Calculated properties

| Crystal | Symmetry | Theory | Remark | net spin moment [Bohr magnetons per atom] |
|---|---|---|---|---|
| Ag3 P1 S4 | R3, rhombohedral | r2SCANh | - | 0.00 |
| Cl1 Rh1 Te1 | P6_3/mmc, hexagonal | r2SCAN+rVV10 | - | 0.00 |
| Bi5 Cs1 Pd3 | P6/mmm, hexagonal | r2SCAN | - | 0.00 |
| Br3 Cs1 Mn1 | P6_3/mmc, hexagonal | PBE | - | 0.00 |
| Tl2CuNiFeS4 | P4222 | HSE06+D3 | - | 0.00 |
| Mn1 Na1 Te4 Ti1 | Pm, monoclinic | r2SCAN | the magnetic order is undecided | 0.59 |
| Rh1 Si1 Ta1 | Pnma, orthorhombic | r2SCAN | - | 0.00 |
| Ca1 Ni1 Ru1 | Imma, orthorhombic | r2SCAN | - | 0.26 |
| Be1 Br2 | Pca2_1, orthorhombic | HSE06+D3 | - | 0.00 |
| Br3 Ga1 La3 | Pm-3m, cubic | r2SCAN+rVV10 | - | 0.00 |
| ordered CsFeAs0.5P0.5 | P4mm, tetragonal | r2SCAN | - | 0.00 |
| K3As | P6/mmm | HSE06 | - | 0.00 |
| B2 Hf2 Li3 Mg2 | P-6m2, hexagonal | r2SCAN | - | 0.00 |
| V3W2Os3 | Pm | r2SCAN | - | 0.00 |
| In1 Te4 Tl3 | I-42m, tetragonal | r2SCAN | - | 0.00 |
| Fe3 Ge2 Mn2 | R3m, rhombohedral | PBE | - | 0.02 |
| Ba1 Ge2 Ru2 | I4/mmm, tetragonal | PBE | - | 0.00 |
| Li1 Ni1 O4 Ru1 | P2/c, monoclinic | r2SCAN+U | the magnetic order is undecided | 0.00 |
| I2 La2 Po1 | R-3m, rhombohedral | r2SCAN+rVV10 | - | 0.00 |
| Ru2 Si2 U1 | I4/mmm, tetragonal | r2SCAN | - | 0.47 |
| Ba6 Fe3 Ge5 Po5 | R-3m, rhombohedral | r2SCAN | the magnetic order is undecided | 0.40 |
| ordered Rb0.5Li0.5O2 | I-42d, tetragonal | r2SCAN | the magnetic order is undecided | 0.33 |
| Al3 Ca1 Ni2 | P6/mmm, hexagonal | PBE | - | 0.00 |
| Cr1 O6 Sr2 Ta1 | I4/m, tetragonal | PBE | - | 0.00 |
| ScReZn | P3m1 | r2SCAN | - | 0.00 |
| Ag1 I4 Mn1 Na1 | I-4, tetragonal | r2SCAN+rVV10 | - | 0.00 |
| I3 Ir2 Lu1 Te4 | P-1, triclinic | r2SCAN+D4 | - | 0.00 |
| Bi2 La1 Na3 | I-42d, tetragonal | r2SCAN+rVV10 | - | 0.00 |
| B1 Na3 O3 | P6_3/m, hexagonal | r2SCAN | - | 0.00 |
| Hf2CBr2 | R-3m | r2SCAN+rVV10 | - | 0.00 |
| Ge1 Li4 O5 | Pm, monoclinic | r2SCAN | - | 0.00 |
| Ir1 Te1 Zr1 | P4/nmm, tetragonal | r2SCAN+rVV10 | - | 0.00 |